CsUZrTe5 [Pmma]
functional: r²SCAN+rVV10
zirconium 4d band centre (filled states only, Fermi level at zero): -2.54 eV
Te 5s PDOS per atom integrated over occupied states: 1.8
tellurium 5s band centre (filled states only, Fermi level at zero): -10.82 eV
Te 5p PDOS per atom integrated over occupied states: 4.4
tellurium 5p band centre (filled states only, Fermi level at zero): -2.35 eV

SrLa4As5 [Immm, orthorhombic]
functional: r²SCAN+rVV10
arsenic 4p band centre (filled states only, Fermi level at zero): -1.08 eV

PuTc2Ge2C [P4/mmm, tetragonal]
functional: r²SCAN
germanium 4s band centre (filled states only, Fermi level at zero): -9.76 eV
Ge 4p PDOS per atom integrated over occupied states: 2.6
germanium 4p band centre (filled states only, Fermi level at zero): -3.87 eV
C 2p PDOS per atom integrated over occupied states: 3.0
carbon 2p band centre (filled states only, Fermi level at zero): -4.79 eV

Na5Ce3Te8 [R-3m, rhombohedral]
functional: r²SCAN+rVV10
tellurium 5p band centre (filled states only, Fermi level at zero): -1.62 eV

AgInGaBi [F-43m, cubic]
functional: r²SCAN
bismuth 6p band centre (filled states only, Fermi level at zero): -3.28 eV

La5P4S [I4/mmm]
functional: r²SCAN+rVV10
sulfur 3p band centre (filled states only, Fermi level at zero): -4.32 eV

LuNi4As2 [P42/mnm, tetragonal]
functional: r²SCAN
arsenic 4s band centre (filled states only, Fermi level at zero): -12.67 eV
As 4p PDOS per atom integrated over occupied states: 3.8
arsenic 4p band centre (filled states only, Fermi level at zero): -5.00 eV

Na2In2As3 [C2/m, monoclinic]
functional: r²SCAN+rVV10
arsenic 4p band centre (filled states only, Fermi level at zero): -3.12 eV